{"compound": "triclinic C16H8N2", "space_group": "P-1", "system": "external pressure of 3 GPa", "method": "rVV10", "average electron effective mass [m₀]": 1.57}
{"compound": "tetragonal Cd1 Pb1 S4 Tl2", "space_group": "I-42m", "method": "GLLB-SC", "average electron effective mass [m₀]": 0.54}
{"compound": "triclinic Ge1 Sc2 Se4", "space_group": "P1", "system": "P1 site ordering, fraction of unlike pairs = 61%", "method": "DFT-PBEsol", "average electron effective mass [m₀]": 0.74}
{"compound": "tetragonal calcium molybdenum oxide", "space_group": "I4_1/a", "system": "external pressure of 16 GPa", "method": "DFT-PBEsol", "average electron effective mass [m₀]": 3.52}
{"compound": "trigonal As1 Cl1 Te1", "space_group": "P3m1", "method": "TASK", "average electron effective mass [m₀]": 0.24}
{"compound": "monoclinic Al1 Ga2 O6 Sc1", "space_group": "C2/m", "system": "keeping the Lu2ScAlO6 lattice", "method": "DFT-PBEsol", "average electron effective mass [m₀]": 0.28}
{"compound": "β-tetrathiafulvalene (C6H4S4)", "system": "external pressure of 1.5 GPa", "method": "rVV10", "remark": "doubtful", "average electron effective mass [m₀]": 2.67}
{"compound": "monoclinic Ge1 Hf2 O8 Zr1", "space_group": "Pm", "method": "DFT-r2SCAN", "average electron effective mass [m₀]": 0.62}
{"compound": "Rb2SI4", "space_group": "I4/mmm", "system": "on the lattice of Rb2SBr4", "method": "AM05", "average electron effective mass [m₀]": 0.34}
{"compound": "trigonal Cd2 Pb4 Se5 Te1", "space_group": "P-3m1", "method": "DFT-HSE06", "average electron effective mass [m₀]": 0.17}
{"compound": "wurtzite GaP", "space_group": "P63mc", "system": "+2.25% shear strain between [1-100] and [11-20]", "method": "SCAN", "remark": "doubtful", "average electron effective mass [m₀]": 0.33, "lab value": "unstrained GaP (zincblende, F-43m): electron mass = 0.35 m_e"}
{"compound": "monoclinic Cu2SiS3", "space_group": "Cc", "system": "+3.6% shear strain between [100] and [010]", "method": "DFT-PBEsol", "average electron effective mass [m₀]": 0.21}
{"compound": "C10H12P2O4", "space_group": "P-1", "method": "r2SCAN+D3(BJ)", "average electron effective mass [m₀]": 1.55}
{"compound": "triclinic C28H12F4N4O2S2", "space_group": "P-1", "system": "external pressure of 3 GPa", "method": "r2SCAN+D3(BJ)-ATM", "remark": "doubtful", "average electron effective mass [m₀]": 1.33}
{"compound": "triclinic C6H6Br2N2O", "space_group": "P-1", "system": "keeping the C6H6I2N2O lattice", "method": "HSE06+D3", "average electron effective mass [m₀]": 3.03}
{"compound": "orthorhombic carbon disulphide", "space_group": "Pnma", "method": "rVV10", "average electron effective mass [m₀]": 1.31}
{"compound": "trigonal Ba2 Cd1 O2 S2 Zn1", "space_group": "P3m1", "method": "rVV10", "average electron effective mass [m₀]": 0.24}
{"compound": "CaB2Se4", "space_group": "Cccm", "system": "on the lattice of CaB2S4", "method": "DFT-PBEsol", "average electron effective mass [m₀]": 0.39}
{"compound": "triclinic C2H6N10O2", "space_group": "P-1", "method": "HLE16", "remark": "doubtful", "average electron effective mass [m₀]": 6.90}
{"compound": "cubic As3 Rh4 Sb1 Zr4", "space_group": "P-43m", "system": "[001] axis strained by -2.25%, remaining dimensions unchanged", "method": "DFT-HSE06", "remark": "doubtful", "average electron effective mass [m₀]": 0.33}
{"compound": "eriochalcite (H4CuO2Cl2)", "system": "external pressure of 2.5 GPa", "method": "r2SCAN+rVV10", "remark": "doubtful", "average electron effective mass [m₀]": 2.26}
{"compound": "monoclinic Al1 La2 Lu1 O6", "space_group": "Pm", "system": "[001] axis strained by +2%, remaining dimensions unchanged", "method": "DFT-PBEsol", "average electron effective mass [m₀]": 0.52}
{"compound": "trigonal O1 Se1 Sn1", "space_group": "P3_1", "method": "TASK", "average electron effective mass [m₀]": 0.38}
{"compound": "monoclinic Bi4 Cs4 Hg1 Rb4 Zn1", "space_group": "C2/m", "system": "external pressure of 1.5 GPa", "method": "DFT-r2SCAN", "average electron effective mass [m₀]": 0.26}